crystal  case  theory  remark  mean Bader charge after the modification (surface O bonded to 1 H of the added atoms) [e]
initially clean rutile TiO2(110) with 7.8 adsorbed HBr molecules per nm²  A = 1.15 nm² per surface cell  r2SCAN+rVV10  a rebuilt layer, which a real surface needn't reach; sensitive to the slab's thickness  -1.21